Calculated properties

the reaction cyclo[CH(O)CH2CH2CHCHCH]* → chd* + O* on W(110), chd: 1,3-cyclohexadiene | RPBE//rev-vdW-DF2 (remark: not checked against measurements) | ΔE_r (each adsorbed species calculated separately) -1.36 eV
the reaction H2O* + Cl* → HCl* + OH* on Al-terminated γ-TiAl(110) | rev-vdW-DF2 (remark: not checked against measurements) | ΔE_r (each adsorbed species calculated separately) 0.36 eV
dissociation of adsorbed P2 to 2 adsorbed P atoms on the Si termination of PtSi(011) (cell with b < a < c) | RPBE//rev-vdW-DF2 (remark: not checked against measurements) | ΔE_r (each adsorbed species calculated separately) 0.77 eV
amorphous HfO2 surface bearing 6.7 OH groups per nm², reaction HfCl4 → HfCl3* + Cl* at a full inhibitor layer of methanesulfonic acid (bound by MeSO3H + OH* → CH3SO3* + H2O; 4.2 per nm²), less one molecule per cell,, 1.19 nm² cell | ωB97M-V//r²SCAN+rVV10 (remark: not checked against measurements; one patch of a glass that a learned potential made; other bonds change too; the reference layer relaxed to a lower form) | final-state energy with products adsorbed, relative to reactants at infinite separation -0.80 eV